Cu₃In (P6̄m2); HISS+SOC (remark: doubtful); density of states within about 0.2 eV of the Fermi energy 0.202 states/eV per atom